First-principles data

DFT (PBEsol) gives ordered SrScIn0.75Ga0.25 (I4mm) ([110] axis strained uniaxially by -1%) a mean ε_trans of 0.295 %.
DFT (r2SCAN) gives HgZn4STe4 (R3m) (+1% uniaxial strain along [1-100]) a mean ε_trans of -0.294 %.
DFT (r2SCAN) gives delafossite silver gallium oxide (R-3m) ([0001] axis strained uniaxially by -3%) a mean ε_trans of 0.786 %.
DFT (r2SCAN) gives Ca3Cu2Zn2P4 (P-3m1) ([0001] axis strained uniaxially by -4.5%) a mean ε_trans of 0.797 %.